We ran DFT-r2SCAN on rhombohedral Na3ScF6 (space group R3, #146) and found that its calculated smallest valence-to-conduction band separation at the same k-point is 7.90 eV.

We ran DFT-HSE06 on ScAl3N4 (space group Amm2) and found that its calculated smallest valence-to-conduction band separation at the same k-point is 4.38 eV.